Simulation summary

compound, symmetry, system, functional, calculated energy band gap [eV]
MgPd3P, -, "thin film exposing the (010) face, thickness ≈ 8 Å, indices referred to the ordered cell, Zn substituted for the outermost Mg", HSE, 0.00
FrICl2, "R-3m, #166", -, HSE, 3.48